{"formula": "amorphous TiO2 film surface with an areal OH density of 4.1/nm²", "case": "reaction O-H* + Hf(NMe2)4 → O-Hf(NMe2)3* + HNMe2 (Hf(NMe2)4 = tetrakis(dimethylamido)hafnium) at a full inhibitor layer of pyridine (bound by pyridine + H* → C5H6N*; 1.4 per nm²), 1.46 nm² supercell, gas pressure 10 Pa", "xc": "transition-state theory on r²SCAN+rVV10", "remark": "not checked against measurements; includes a rearrangement of the surface; one patch of a glass that a learned potential made; the reference layer relaxed to a lower form; with estimated vibrations", "Arrhenius activation energy for desorption of the gaseous product at 250 °C [eV]": 0.74, "log10 of the product desorption prefactor in s⁻¹ (250 °C)": 18.0, "base-10 logarithm of the product desorption rate constant in s⁻¹ at 250 °C": 10.9}
{"formula": "gas-phase reaction Se(SiMe3)Cl → SeCl + SiMe3", "xc": "PBE0-D3(BJ)", "R(Se-Si_LG) in the reactant, LG = leaving group [Å]": 2.311, "Wiberg-Mayer bond order to the leaving group (total)": 0.89, "relaxed bond force constant k_relaxed for the bond that dissociates [N/m]": 173, "Bader charge of the leaving ligand in the reactant [e]": 0.69, "bond snapping energy (electronic, unrelaxed fragments) [kJ/mol]": 340}
{"formula": "dissociation of adsorbed CH3CH2I into adsorbed CH2CH2I and H on Ir(111)", "xc": "optB88-vdW//rev-vdW-DF2", "remark": "not checked against measurements", "ΔE of reaction with adsorbates at infinite separation [eV]": -0.14}
{"formula": "amorphous In-Zn oxide (In:Zn = 1:3)", "case": "O atom (neighbours Zn at 1.91 Å (which has 3 O), Zn at 2.06 Å (5 O), Zn at 2.13 Å (5 O), In at 2.16 Å (5 O)), defect-free, quenched sample 4, 1 eV broadening, energy scale calibrated to ZnO's measured peak", "xc": "r²SCAN with half a core hole", "remark": "such values missed their lab check; a learned potential made the glass", "leading-edge position of the O K-edge XAS at σ_abs = 0.25 Mb [eV]": 531.66, "center of mass of the O K-edge XAS spectrum between 528 and 548 eV [eV]": 538.43, "energy of the 1st of 3 peaks in the oxygen K-edge X-ray absorption spectrum [eV]": 533.4, "O K-edge XAS peak position (peak 2 of 3) [eV]": 535.6, "E_peak (O K-edge absorption, peak 3 of 3) [eV]": 537.4}
{"formula": "bixbyite In2O3", "case": "C–Al complex (CO–AlIn), charge +4, C1 symmetry, atom: the defect's C, with 2 O and 1 Al as neighbours", "xc": "r2SCAN meta-GGA", "remark": "further local modes may be missing", "largest eigenvalue of the on-site force-constant matrix (all other atoms held fixed) [eV/Å²]": 59.5, "intermediate principal value of the onsite force-constant tensor Φii (all other atoms clamped) [eV/Å²]": 58.5, "on-site force constant along the softest direction (all other atoms fixed) [eV/Å²]": 8.10}
{"formula": "Ce-substituted SnO2 (P42/mnm, Sn-site dopant fraction x = 6.25%, N_Ce = 1.7×10²¹ cm⁻³)", "case": "periodic charge-neutral doping, pristine r2SCAN lattice constants, SOC not included", "xc": "LAK on r²SCAN geometries", "remark": "the same calculation in HSE06 missed its lab check; other states lie between the host-like edges", "calculated dopant-induced band-gap change ΔEg between host-derived band edges [eV]": 0.376}
{"formula": "cubic GaSb", "sg": "No. 216", "case": "sulfur on an antimony site at a coherent twin boundary (CTB) on (111), rotation twin, q = +1", "xc": "r2SCAN meta-GGA", "QTAIM charge of S in the site adjacent to the fault plane [e]": -0.94, "dNN(S), site closest to fault plane [Å]": 2.546, "net atomic charge of S from Bader analysis, far from the fault [e]": -0.94, "shortest interatomic distance to S at a site far from the fault [Å]": 2.546}
{"formula": "(-111) surface of monoclinic ZrO2, bare at first, after ligand exchange of 10.5 O per nm² at a ratio of 2 F per O", "case": "reaction O(surface) + F2(g) → 2 F(surface) + 1/2 O2(g), cell area 1.33 nm²", "xc": "rev-vdW-DF2//r²SCAN+rVV10", "remark": "not checked against measurements; a rebuilt layer, which a real surface needn't reach", "cumulative average reaction energy up to this coverage, starting from zero [eV]": -4.46}
{"formula": "polar Pca2₁ phase of HfO2 with 6.25 cat.% Ti", "case": "(111) layer strained biaxially by -1%, random alloy modelled by a single Hf30Ti2O64 SQS, no domain walls, long axis as 1 and polarization direction as 3, fluorite taken as the nonpolar reference", "xc": "DFT (PBEsol)", "remark": "not checked against measurements", "elastic constant C44 [GPa]": 91, "elastic constant C55 [GPa]": 94, "elastic constant C66 [GPa]": 137}
{"formula": "tetragonal (P42/nmc) HfO2 with Cr on 12.5% of the cation sites and compensating vacancies on 3.12% of the O sites", "case": "stress-free, one quasi-random Hf28Cr4O62 cell", "xc": "HSE06 hybrid DFT", "remark": "not checked against measurements; the tetragonal cell is distorted, and is tetragonal only on average", "calculated band gap (counting any defect levels) [eV]": 3.38}
{"formula": "rs-AlN with 4.17 cation% Li and 4.17 cation% V", "case": "unstressed, disorder represented by a single Al44Li2V2N48 quasirandom cell", "xc": "r²SCAN+rVV10", "effective coordination number of Al": 5.9, "mean interatomic distance from Al to its bonded neighbors [Å]": 2.015, "effective coordination number of V": 5.1, "mean interatomic distance from V to its bonded neighbors [Å]": 1.945, "effective coordination number of Li": 5.9, "mean interatomic distance from Li to its bonded neighbors [Å]": 2.108}
{"formula": "elementary step SiH2I2* → SiH2I* + I* on the Si-terminated (111) surface of CoSi2 at a preadsorbed Si coverage of 16.1 nm⁻²", "case": "A = 1.12 nm²", "xc": "harmonic transition-state theory on r²SCAN+rVV10//rev-vdW-DF2", "remark": "the same calculation in rev-vdW-DF2 missed its lab check on clean surfaces' barriers", "log10 of the forward rate coefficient in s⁻¹ at 200 °C": 8.5, "log10 of the forward rate coefficient in s⁻¹ at 300 °C": 9.1, "log10 of the forward rate coefficient in s⁻¹ at 400 °C": 9.6, "log10 of the site-normalized backward rate constant in s⁻¹ at unit coverages, 300 °C": -2.0, "log10 of the reaction probability per gas-surface collision at 300 °C": -3.4}
{"formula": "homogeneous gas reaction RuCl2(CO)3 + H → RuCl(CO)3 + HCl (abstraction by H)", "xc": "ωB97X-D3(BJ)", "298 K reaction entropy at 1 bar [J/(mol K)]": 45.8, "ΔZPVE from reactants to products [kJ/mol]": 11.1}
{"formula": "tetragonal YCo2Si2", "sg": "No. 139", "case": "(100)-oriented single crystal, current direction [010], completely diffuse boundary scattering at the surfaces", "xc": "r²SCAN + a Boltzmann size-effect model", "remark": "not checked against measurements; its bulk resistivity comes from a calculation that missed its lab check", "ρ_film (5 nm, 295 K) [micro-ohm cm]": 33.7, "ρ_film (10 nm, 295 K) [micro-ohm cm]": 25.5, "ρ_film (20 nm, 295 K) [micro-ohm cm]": 20.9}
{"formula": "second intermediate (Int2) for HF2⁻ attack on Si(GeH3)F2-GeH3 (a cluster representing SiGe) leading to Si–Ge bond rupture in water", "case": "3 further explicit waters, etchant at 1 mol/L, associative path; at this point: adduct", "xc": "ωB97M-V/SMD//B3LYP-D4", "bond order (Wiberg) of the Si–Ge linkage to the departing fragment": 0.76, "IAO charge on the central Si atom [e]": 1.46, "net atomic charge of the leaving Ge from IAO population analysis [e]": 0.01}
{"formula": "reaction Ta(N(CH3)2)5(NH2)* → Ta(N(CH3)2)5(NH)* + H* on N-terminated ε-TaN(10-11)", "xc": "rev-vdW-DF2", "remark": "this method missed its lab check", "transition-state energy relative to the adsorbed reactant [eV]": 0.85}
{"formula": "reaction CF3OH(g) + e⁻ → CF2OH(g) + F⁻(g)", "case": "parent molecule: trifluoromethanol", "xc": "PBE0-D3(BJ)//ωB97X-D3(BJ)", "remark": "not checked against measurements", "thermochemical reaction threshold ΔE(0 K) [eV]": 2.08}
{"formula": "originally bare (010) face of alpha-MoO3 after uptake of 10.8 HF molecules per square nanometer", "case": "reaction HF(g) → HF(surface, split or whole), cell area 1.29 nm²", "xc": "RPA@PBEsol//r²SCAN+rVV10", "remark": "not checked against measurements; a rebuilt layer, which a real surface needn't reach; the slab may be too thin", "cumulative average reaction energy up to this coverage, starting from zero [eV]": -0.24}
{"formula": "Si0.5Ge0.5(100)-(2×1), with one H on each dimer atom", "case": "etch step (*Si)SiF3 + HF(g) → *SiH + SiF4(g) (HF breaking the last Si-Si back bond; once the site has reacted with 2 HF), at the Si that starts bonded to F at 1.58, F at 1.59, F at 1.59 and Si at 2.33 Å, whose 2.33 Å bond breaks, 1.22 nm² cell", "xc": "r²SCAN+rVV10", "remark": "may include the relief of strain in an etched pit; one random arrangement of the alloy", "change in supercell dipole along the outward surface normal, from the pre-reaction surface to the post-reaction surface free of gaseous products [e Å]": 0.20}
{"formula": "monoclinic (P21/c) Hf0.5Zr0.5O2 with Gd on 3.12% of the cation sites, Sc on 3.12% of the cation sites and compensating vacancies on 1.56% of the O sites", "case": "stress-free, one quasi-random Hf15Zr15GdScO63 cell", "xc": "r2SCAN meta-GGA", "remark": "not checked against measurements", "mean high-frequency relative permittivity": 4.65}
{"formula": "amorphous multicomponent oxide with In, Ga and Zn cations in a mole ratio of 1:3:6", "case": "Zn atom (bonded to 4 O; 2.43 Å from the defect) at interstitial H (charge -1; as a hydroxyl; nearest metals Zn at 2.4 Å, Zn at 2.4 Å, Zn at 2.6 Å, Ga at 2.7 Å and Ga at 2.8 Å)", "xc": "r2SCAN meta-GGA", "remark": "not checked against measurements; a learned potential made the glass; metals trap two of the electrons, and in HSE06 such forms are almost never as stable as charge +1; includes a lasting rearrangement of the glass; without the cell's charged background, about 0.2 eV higher per unit of positive charge; with the core hole its sign may differ", "initial-state Zn 1s core-level binding energy shift relative to the Zn average in the defect-free film [eV]": 0.07, "initial-state Zn 1s core-level binding energy shift relative to the same atom in the defect-free structure [eV]": -0.07}
{"formula": "surface-bound SiBr3Cl on silicon-terminated TaSi2(10-12)", "xc": "optB88-vdW//rev-vdW-DF2", "remark": "the same calculation in rev-vdW-DF2 missed its lab check on binding energies", "ΔG of adsorption at 200 °C and a pressure of 10 Pa, harmonic adsorbate model [eV]": 0.68, "ΔG of adsorption at 300 °C and a pressure of 10 Pa, harmonic adsorbate model [eV]": 0.94, "ΔG of adsorption at 400 °C and a pressure of 10 Pa, harmonic adsorbate model [eV]": 1.19}
{"formula": "a-Si3N4 with an areal density of 4.3 per nm² for NH2 and 4.3 per nm² for NH", "case": "2,2,6,6-tetramethyl-3,5-heptanedione (enol) adsorbed, supercell area of 2.33 nm²", "xc": "transition-state theory on ωB97M-V//r²SCAN+rVV10", "remark": "not checked against measurements; one patch of a glass that a learned potential made; the slab has a lower form", "Arrhenius desorption activation energy of the intact molecule at 250 °C [eV]": 0.86, "log10(k_des/s⁻¹) for molecular desorption at 150 °C": 7.7, "log10(k_des/s⁻¹) for molecular desorption at 250 °C": 9.7, "log10(k_des/s⁻¹) for molecular desorption at 350 °C": 11.0, "log10(k_des/s⁻¹) for molecular desorption at 450 °C": 11.9}
{"formula": "orthorhombic Ba2Cd3Bi4", "sg": "No. 64", "case": "crystal structure from r2SCAN, cell edges a, c, b in order of increasing length", "xc": "r2SCAN meta-GGA", "remark": "without dispersion, so weakly bound layers or chains may lie too far apart", "G/A (ballistic) across (111) [×10¹⁵ S/m²]": 0.243}